At the DFT-LDA level, Cd5SnSe4Te2 (space group Pmm2) shows an electronic density of states near the Fermi level (within about 0.4 eV) of 0.323 states/eV per atom.
At the BEEF-vdW level, Co6PtGe4 (space group P3m1) shows an electronic density of states near the Fermi level (within about 0.4 eV) of 1.024 states/eV per atom, a degree of spin polarisation around EF of -38.55 % and a max. atomic spin moment ms of 1.406 μ_B.